At the PBEsol level, Hf2SnGeO8 (space group Immm) (-1.2% uniaxial strain along [100]) (remark: without LO-TO splitting) shows a highest zone-center phonon frequency of 787 cm⁻¹.
According to LDA, tetragonal YGaN2 (space group P-4m2, no. 115) (fixed InGaN2 cell) (remark: without LO-TO splitting) has a highest zone-center phonon frequency of 683 cm⁻¹.